Computed values

Calculations on Al(111) slab, initially bare, with F surface coverage of 7.3 atoms per square nanometre (A = 0.83 nm² per surface cell) with r²SCAN+rVV10 (remark: a rebuilt layer, which a real surface needn't reach; from a provisional projection) yield a mean Al–Al back-bond ICOHP before modification (intact bonds, lifted surface Al bonded to 3 added F) of -2.22 eV and a mean ICOHP of the surviving back bonds to aluminum after modification, for a lifted surface aluminum atom bonded to 3 of the added fluorine atoms of -4.72 eV.